r²SCAN run on Li2AgP2O7 [C2/c] finished: electron mass (at 2° from c) = 13 m_e, electron mass (along b) = 25 m_e, electron mass (at 2° from the normal to the bc plane) = 38 m_e
r²SCAN+rVV10 run on RaSr2Po3 [P-3m1] finished: electron mass (in the ab plane) = 0.37 m_e, electron mass (along c) = 0.36 m_e
r²SCAN run on ZnPbP14 (zinc lead phosphide) [Pnma] finished: electron mass (along b) = 0.55 m_e, electron mass (along c) = 1.4 m_e, electron mass (along a) = 3.2 m_e
r²SCAN+rVV10 run on BeInCl3 (beryllium indium chloride) [C2/m] finished: electron mass (normal to the bc plane) = 0.35 m_e, electron mass (along b) = 0.53 m_e, electron mass (along c) = 1.2 m_e
r²SCAN+rVV10 run on K2NaLuP2 (potassium sodium lutetium phosphide) [Ibam] finished: electron mass (along b) = 0.92 m_e, electron mass (along c) = 0.92 m_e, electron mass (along a) = 1.2 m_e
r²SCAN+rVV10 run on K4H2S [I41/amd] finished: electron mass (in the ab plane) = 1.4 m_e, electron mass (along c) = 8.9 m_e
r²SCAN run on YbHf(PO4)2 [C2/m] finished: electron mass (at 3° from c) = 0.79 m_e, electron mass (along b) = 1.0 m_e, electron mass (at 3° from the normal to the bc plane) = 2.5 m_e
r²SCAN+rVV10 run on HgZr2Br4 (mercury zirconium bromide) [C2/m] finished: electron mass (along b) = 0.35 m_e, electron mass (at 23° from [101]) = 2.4 m_e, electron mass (at 30° from [10−1]) = 15 m_e